Simulation summary

Task: estimate the HISS result for a palladium-for-zirconium substitution (PdZr) in monoclinic zirconia (net spin moment: 1 μB for charge -1, 0 μB for charge -2, metastable defect configuration for charge -1) (remark: the carrier changes its orbital on the way; from an extrapolated curve; such barriers missed their lab check, and real ones can be far lower).
Answer: classical capture barrier from the configuration-coordinate curves (electron capture at charge -1) 0.84 eV

Q: What does DFT (r2SCAN) give for Mn on Al's site in alpha-Al2O3 [R-3c] (net spin 3 μB at charge +1 and 4 μB at charge 0) (remark: a lower electronic state was found; from an extrapolated curve; such barriers missed their lab check, and real ones can be far lower)?
A: The classical capture barrier from the configuration-coordinate curves (electron capture at charge +1) is 1.80 eV.

Task: estimate the DFT (r2SCAN) result for an aluminum-for-titanium substitution (AlTi) in anatase (titanium dioxide) (spin-polarized, total moment 1 μB at charge state 0 and 0 μB at charge state -1) (remark: the same atoms are lower as another defect; such barriers missed their lab check, and real ones can be far lower).
Answer: classical capture barrier from the configuration-coordinate curves (electron capture at charge 0) 0.27 eV

Q: What does hybrid DFT (HSE06) give for Sn on Al's site in rhombohedral LaAlO3 [R-3c] (net spin 1 μB at charge 0 and 0 μB at charge -1) (remark: one charge is never the lowest (negative U); such barriers missed their lab check, and real ones can be far lower)?
A: The classical capture barrier from the configuration-coordinate curves (hole capture at charge -1) is 2.35 eV.

Q: What does hybrid DFT (HSE06) give for N on Si's site next to interstitial C in diamond cubic Si [Fd-3m] (net spin 1 μB at charge 0 and 0 μB at charge -1) (remark: such barriers missed their lab check, and real ones can be far lower)?
A: The classical capture barrier from the configuration-coordinate curves (electron capture at charge 0) is 0.00 eV, the Marcus capture barrier (electron capture at charge 0) is 0.00 eV and the Marcus capture barrier (hole capture at charge -1) is 1.01 eV.

Task: estimate the DD-r2SCAN result for the oxygen-hafnium pair (Oᵢ–Hf_In) in IGZO [P2/m, no. 10] (with an ordered cation distribution, In sublattice site surrounded by 6 O at 2.19 Å on average, net spin moment 1 μB when the charge is 0 and 0 μB when it is -1) (remark: one charge is never the lowest (negative U); such barriers missed their lab check, and real ones can be far lower).
Answer: classical capture barrier from the configuration-coordinate curves (electron capture at charge 0) 0.05 eV, Marcus capture barrier (electron capture at charge 0) 0.03 eV, classical capture barrier from the configuration-coordinate curves (hole capture at charge -1) 0.65 eV and Marcus capture barrier (hole capture at charge -1) 0.26 eV

Task: estimate the hybrid DFT (HSE06) result for the hydrogen-vacancy pair (Hᵢ–V_Hf) in monoclinic hafnium oxide (net spin moment: 0 μB for charge -1, 1 μB for charge -2, metastable defect configuration for charge -2) (remark: one charge is never the lowest (negative U); the carrier changes its orbital on the way; one vibration describes it poorly; the host also self-traps holes; such barriers missed their lab check, and real ones can be far lower).
Answer: classical capture barrier from the configuration-coordinate curves (hole capture at charge -2) 0.56 eV

Q: What does DD-r2SCAN give for Zn on Si's site in 3C-SiC [F-43m] (net spin 1 μB at charge -1 and 0 μB at charge -2) (remark: from an extrapolated curve; such barriers missed their lab check, and real ones can be far lower)?
A: The classical capture barrier from the configuration-coordinate curves (hole capture at charge -2) is 1.20 eV.

Q: What does HISS give for a nitrogen interstitial defect (Nᵢ) in HZO [Pc, no. 7] (net spin moment: 0 μB for charge +5, 1 μB for charge +4, metastable defect configuration for charge +4) (remark: one charge is never the lowest (negative U); an unsure charge correction; the carrier changes its orbital on the way; one vibration describes it poorly; a lower structure may be missing; the host also self-traps holes; such barriers missed their lab check, and real ones can be far lower)?
A: The classical capture barrier from the configuration-coordinate curves (hole capture at charge +4) is 0.18 eV.

Task: estimate the HISS result for a silicon-for-tin substitution (SiSn) in rutile tin dioxide [P4₂/mnm, no. 136] (spin-polarized, total moment 1 μB at charge state +1 and 0 μB at charge state 0) (remark: the carrier changes its orbital on the way; from an extrapolated curve; such barriers missed their lab check, and real ones can be far lower).
Answer: classical capture barrier from the configuration-coordinate curves (hole capture at charge 0) 0.02 eV

Q: What does HISS give for a molybdenum-for-gallium substitution (MoGa) in gallium phosphide (spin-polarized, total moment 1 μB at charge state 0 and 0 μB at charge state -1) (remark: such barriers missed their lab check, and real ones can be far lower)?
A: The classical capture barrier from the configuration-coordinate curves (electron capture at charge 0) is 1.41 eV and the Marcus capture barrier (electron capture at charge 0) is 1.42 eV.

Q: What does DD-r2SCAN give for Sb on La's site in hexagonal La2O3 [P-3m1] (net spin 0 μB at charge +2 and 1 μB at charge +1, in a metastable form at charge +2) (remark: one charge is never the lowest (negative U); the host also self-traps holes; such barriers missed their lab check, and real ones can be far lower)?
A: The classical capture barrier from the configuration-coordinate curves (hole capture at charge +1) is 0.27 eV and the Marcus capture barrier (hole capture at charge +1) is 0.07 eV.

Task: estimate the HISS result for an aluminum-for-yttrium substitution (AlY) in C-type yttrium oxide (Y site surrounded by 6 O atoms averaging 2.28 Å away, m_tot(q = +2) = 2 μB, m_tot(q = +1) = 1 μB) (remark: the host also self-traps holes; such barriers missed their lab check, and real ones can be far lower).
Answer: classical capture barrier from the configuration-coordinate curves (hole capture at charge +1) 0.01 eV and Marcus capture barrier (hole capture at charge +1) 0.01 eV

Task: estimate the HISS result for Ge on Ga's site next to a vacancy of N in wurtzite GaN [P63mc] (net spin 1 μB at charge +1 and 0 μB at charge 0) (remark: such barriers missed their lab check, and real ones can be far lower).
Answer: classical capture barrier from the configuration-coordinate curves (electron capture at charge +1) 0.08 eV, Marcus capture barrier (electron capture at charge +1) 0.08 eV, classical capture barrier from the configuration-coordinate curves (hole capture at charge 0) 2.49 eV and Marcus capture barrier (hole capture at charge 0) 2.05 eV

Task: estimate the HISS result for the vacancy-gallium pair (VO–GaZn) in zinc oxide (net spin moment: 0 μB for charge +3, 1 μB for charge +2, metastable defect configuration for charge +2) (remark: one charge is never the lowest (negative U); the pair isn't bound at some charges; from an extrapolated curve; such barriers missed their lab check, and real ones can be far lower).
Answer: classical capture barrier from the configuration-coordinate curves (electron capture at charge +3) 0.00 eV, Marcus capture barrier (electron capture at charge +3) 0.01 eV and Marcus capture barrier (hole capture at charge +2) 0.32 eV

Q: What does DFT (r2SCAN) give for the vacancy-tin pair (VSi–SnSi) in α-quartz silica (net spin moment: 1 μB for charge -1, 0 μB for charge -2, metastable defect configuration for charge -2) (remark: the same atoms are lower as another defect; it has rearranged away from the named sites; one vibration describes it poorly; such barriers missed their lab check, and real ones can be far lower)?
A: The classical capture barrier from the configuration-coordinate curves (electron capture at charge -1) is 1.91 eV, the Marcus capture barrier (electron capture at charge -1) is 0.74 eV, the classical capture barrier from the configuration-coordinate curves (hole capture at charge -2) is 2.02 eV and the Marcus capture barrier (hole capture at charge -2) is 0.33 eV.

Task: estimate the DFT (r2SCAN) result for the vacancy-hafnium pair (VN–HfSi) in β-silicon nitride (N site surrounded by 3 Si atoms averaging 1.73 Å away, m_tot(q = 0) = 1 μB, m_tot(q = -1) = 0 μB) (remark: such barriers missed their lab check, and real ones can be far lower).
Answer: classical capture barrier from the configuration-coordinate curves (electron capture at charge 0) 1.29 eV, Marcus capture barrier (electron capture at charge 0) 1.21 eV, classical capture barrier from the configuration-coordinate curves (hole capture at charge -1) 1.14 eV and Marcus capture barrier (hole capture at charge -1) 0.96 eV

Task: estimate the HISS result for an osmium-for-titanium substitution (OsTi) in tetragonal strontium titanate (spin-polarized, total moment 2 μB at charge state 0 and 1 μB at charge state -1) (remark: depends on the cell's size; may include a distortion of the host itself; such barriers missed their lab check, and real ones can be far lower).
Answer: classical capture barrier from the configuration-coordinate curves (electron capture at charge 0) 0.01 eV, Marcus capture barrier (electron capture at charge 0) 0.02 eV and Marcus capture barrier (hole capture at charge -1) 2.06 eV

Q: What does HISS give for Y on Ge's site in rutile GeO2 [P42/mnm] (net spin 1 μB at charge 0 and 0 μB at charge -1) (remark: such barriers missed their lab check, and real ones can be far lower)?
A: The classical capture barrier from the configuration-coordinate curves (electron capture at charge 0) is 1.07 eV.

Q: What does HISS give for the oxygen-nitrogen pair (Oᵢ–N_Ge) in germanium (spin-polarized, total moment 0 μB at charge state +1 and 1 μB at charge state 0) (remark: one vibration describes it poorly; such barriers missed their lab check, and real ones can be far lower)?
A: The classical capture barrier from the configuration-coordinate curves (hole capture at charge 0) is 0.06 eV and the Marcus capture barrier (hole capture at charge 0) is 0.02 eV.

Q: What does hybrid DFT (HSE06) give for In on P's site in zinc-blende InP [F-43m] (net spin 2 μB at charge 0 and 1 μB at charge -1) (remark: from an extrapolated curve; such barriers missed their lab check, and real ones can be far lower)?
A: The classical capture barrier from the configuration-coordinate curves (electron capture at charge 0) is 0.01 eV and the classical capture barrier from the configuration-coordinate curves (hole capture at charge -1) is 0.68 eV.

Task: estimate the DFT (r2SCAN) result for a titanium-for-magnesium substitution (TiMg) in magnesium oxide (spin-polarized, total moment 1 μB at charge state +1 and 2 μB at charge state 0) (remark: the carrier changes its orbital on the way; from an extrapolated curve; such barriers missed their lab check, and real ones can be far lower).
Answer: classical capture barrier from the configuration-coordinate curves (electron capture at charge +1) 0.01 eV and classical capture barrier from the configuration-coordinate curves (hole capture at charge 0) 1.76 eV

Task: estimate the DFT (r2SCAN) result for the vacancy-magnesium pair (VAl–MgAl) in aluminum nitride (spin-polarized, total moment 3 μB at charge state -1 and 2 μB at charge state -2) (remark: the spin is unsure; the pair isn't bound at some charges; from an extrapolated curve; such barriers missed their lab check, and real ones can be far lower).
Answer: classical capture barrier from the configuration-coordinate curves (hole capture at charge -2) 0.91 eV

Q: What does DD-r2SCAN give for a nitrogen-for-sulfur substitution (NS) in 2H-molybdenum disulfide [P6₃/mmc, no. 194] (spin-polarized, total moment 1 μB at charge state 0 and 0 μB at charge state -1) (remark: from an extrapolated curve; such barriers missed their lab check, and real ones can be far lower)?
A: The classical capture barrier from the configuration-coordinate curves (hole capture at charge -1) is 0.76 eV.